First-principles data

formula, space group, method, median energy of the optical transitions [eV]
SnZnSi2O6, #146, HSE06+BSE, 7.789